Computed values

Task: estimate the DFT (r2SCAN) result for Ni2GaAl3 [P-4m2].
Answer: imaginary part of the interband dielectric function at 0.5 eV 53, imaginary part of the interband dielectric function at 0.75 eV 33, imaginary part of the interband dielectric function at 1 eV 13, imaginary part of the interband dielectric function at 1.25 eV 6.6, imaginary part of the interband dielectric function at 1.5 eV 4.3 and imaginary part of the interband dielectric function at 2 eV 6.0

Q: What does DFT (r2SCAN) give for Pt₃AuZn₂ [P4/mmm]?
A: The imaginary part of the interband dielectric function at 3 eV is 10 and the imaginary part of the interband dielectric function at 5 eV is 5.6.

Q: What does DFT (r2SCAN) give for CoNi2Cu2 [P-3m1]?
A: The imaginary part of the interband dielectric function at 0.5 eV is 61, the imaginary part of the interband dielectric function at 0.75 eV is 37, the imaginary part of the interband dielectric function at 1 eV is 34, the imaginary part of the interband dielectric function at 1.25 eV is 26, the imaginary part of the interband dielectric function at 1.5 eV is 23 and the imaginary part of the interband dielectric function at 2 eV is 17.

Q: What does DFT (r2SCAN) give for Y4Mg3 [I4/mmm]?
A: The imaginary part of the interband dielectric function at 3 eV is 6.8 and the imaginary part of the interband dielectric function at 5 eV is 3.3.

Task: estimate the DFT (r2SCAN) result for VAs₂ [C2/m].
Answer: imaginary part of the interband dielectric function at 0.5 eV 28, imaginary part of the interband dielectric function at 0.75 eV 20, imaginary part of the interband dielectric function at 1 eV 18, imaginary part of the interband dielectric function at 1.25 eV 17, imaginary part of the interband dielectric function at 1.5 eV 19 and imaginary part of the interband dielectric function at 2 eV 22

Q: What does DFT (r2SCAN) give for BaLaMg₂ [Pmm2]?
A: The imaginary part of the interband dielectric function at 3 eV is 7.9 and the imaginary part of the interband dielectric function at 5 eV is 3.3.

Task: estimate the DFT (r2SCAN) result for Ti₄Ta₂Si₃C₃ [C2/c].
Answer: imaginary part of the interband dielectric function at 0.5 eV 26, imaginary part of the interband dielectric function at 0.75 eV 24, imaginary part of the interband dielectric function at 1 eV 23, imaginary part of the interband dielectric function at 1.25 eV 22, imaginary part of the interband dielectric function at 1.5 eV 26 and imaginary part of the interband dielectric function at 2 eV 16

Q: What does DFT (r2SCAN) give for NbVP [Pnma]?
A: The imaginary part of the interband dielectric function at 3 eV is 18 and the imaginary part of the interband dielectric function at 5 eV is 9.8.

Task: estimate the DFT (r2SCAN) result for C14 PrMn₂ [P6₃/mmc].
Answer: imaginary part of the interband dielectric function at 0.5 eV 85, imaginary part of the interband dielectric function at 0.75 eV 70, imaginary part of the interband dielectric function at 1 eV 49, imaginary part of the interband dielectric function at 1.25 eV 39, imaginary part of the interband dielectric function at 1.5 eV 29 and imaginary part of the interband dielectric function at 2 eV 18

Task: estimate the DFT (r2SCAN) result for CoNiAl₂ [P4/mmm].
Answer: imaginary part of the interband dielectric function at 0.5 eV 13, imaginary part of the interband dielectric function at 0.75 eV 8.8, imaginary part of the interband dielectric function at 1 eV 8.2, imaginary part of the interband dielectric function at 1.25 eV 7.4, imaginary part of the interband dielectric function at 1.5 eV 8.8 and imaginary part of the interband dielectric function at 2 eV 11

Task: estimate the DFT (r2SCAN) result for Nb₃W₂Mo₃ [Immm].
Answer: imaginary part of the interband dielectric function at 0.5 eV 40, imaginary part of the interband dielectric function at 0.75 eV 35, imaginary part of the interband dielectric function at 1 eV 35, imaginary part of the interband dielectric function at 1.25 eV 36, imaginary part of the interband dielectric function at 1.5 eV 31 and imaginary part of the interband dielectric function at 2 eV 25

Q: What does DFT (r2SCAN) give for LaAu₅ [P6/mmm]?
A: The imaginary part of the interband dielectric function at 3 eV is 9.0 and the imaginary part of the interband dielectric function at 5 eV is 6.2.

Task: estimate the DFT (r2SCAN) result for HfZrBiP [P3̄m1].
Answer: imaginary part of the interband dielectric function at 3 eV 17 and imaginary part of the interband dielectric function at 5 eV 9.0

Q: What does DFT (r2SCAN) give for Ba2MgAu4Si3 [P-4m2]?
A: The imaginary part of the interband dielectric function at 3 eV is 11 and the imaginary part of the interband dielectric function at 5 eV is 5.9.

Task: estimate the DFT (r2SCAN) result for BaPd₆Al₁₂ [R3̄m].
Answer: imaginary part of the interband dielectric function at 0.5 eV 69, imaginary part of the interband dielectric function at 0.75 eV 59, imaginary part of the interband dielectric function at 1 eV 42, imaginary part of the interband dielectric function at 1.25 eV 34, imaginary part of the interband dielectric function at 1.5 eV 33 and imaginary part of the interband dielectric function at 2 eV 25

Task: estimate the DFT (r2SCAN) result for Ni8ZnP2 [P-1].
Answer: imaginary part of the interband dielectric function at 0.5 eV 83, imaginary part of the interband dielectric function at 0.75 eV 59, imaginary part of the interband dielectric function at 1 eV 44, imaginary part of the interband dielectric function at 1.25 eV 32, imaginary part of the interband dielectric function at 1.5 eV 26 and imaginary part of the interband dielectric function at 2 eV 17

Q: What does DFT (r2SCAN) give for V4Mo2Ru3 [P-3m1]?
A: The imaginary part of the interband dielectric function at 3 eV is 28 and the imaginary part of the interband dielectric function at 5 eV is 12.

Task: estimate the DFT (r2SCAN) result for SrLaIn₂ [P2₁/m].
Answer: imaginary part of the interband dielectric function at 0.5 eV 35, imaginary part of the interband dielectric function at 0.75 eV 29, imaginary part of the interband dielectric function at 1 eV 22, imaginary part of the interband dielectric function at 1.25 eV 21, imaginary part of the interband dielectric function at 1.5 eV 20 and imaginary part of the interband dielectric function at 2 eV 17

Q: What does DFT (r2SCAN) give for Zr₅Ru₄Al [P4/mmm]?
A: The imaginary part of the interband dielectric function at 0.5 eV is 93, the imaginary part of the interband dielectric function at 0.75 eV is 59, the imaginary part of the interband dielectric function at 1 eV is 41, the imaginary part of the interband dielectric function at 1.25 eV is 30, the imaginary part of the interband dielectric function at 1.5 eV is 30 and the imaginary part of the interband dielectric function at 2 eV is 26.

Task: estimate the DFT (r2SCAN) result for Pr₄Pd₁₀In₂₁ [C2/m].
Answer: imaginary part of the interband dielectric function at 0.5 eV 78, imaginary part of the interband dielectric function at 0.75 eV 51, imaginary part of the interband dielectric function at 1 eV 38, imaginary part of the interband dielectric function at 1.25 eV 32, imaginary part of the interband dielectric function at 1.5 eV 29 and imaginary part of the interband dielectric function at 2 eV 24

Task: estimate the DFT (r2SCAN) result for Hf3Zr3CuSb2 [P-62m].
Answer: imaginary part of the interband dielectric function at 0.5 eV 32, imaginary part of the interband dielectric function at 0.75 eV 32, imaginary part of the interband dielectric function at 1 eV 30, imaginary part of the interband dielectric function at 1.25 eV 29, imaginary part of the interband dielectric function at 1.5 eV 27 and imaginary part of the interband dielectric function at 2 eV 20

Q: What does DFT (r2SCAN) give for Y4RuRh2 [I4/mmm]?
A: The imaginary part of the interband dielectric function at 0.5 eV is 47, the imaginary part of the interband dielectric function at 0.75 eV is 36, the imaginary part of the interband dielectric function at 1 eV is 39, the imaginary part of the interband dielectric function at 1.25 eV is 29, the imaginary part of the interband dielectric function at 1.5 eV is 18 and the imaginary part of the interband dielectric function at 2 eV is 12.

Task: estimate the DFT (r2SCAN) result for hexagonal YbCu5 [P6/mmm].
Answer: imaginary part of the interband dielectric function at 0.5 eV 133, imaginary part of the interband dielectric function at 0.75 eV 57, imaginary part of the interband dielectric function at 1 eV 31, imaginary part of the interband dielectric function at 1.25 eV 24, imaginary part of the interband dielectric function at 1.5 eV 16 and imaginary part of the interband dielectric function at 2 eV 9.7

Task: estimate the DFT (r2SCAN) result for Fe₃Rh [Fm3̄m].
Answer: imaginary part of the interband dielectric function at 0.5 eV 43, imaginary part of the interband dielectric function at 0.75 eV 57, imaginary part of the interband dielectric function at 1 eV 38, imaginary part of the interband dielectric function at 1.25 eV 36, imaginary part of the interband dielectric function at 1.5 eV 29 and imaginary part of the interband dielectric function at 2 eV 25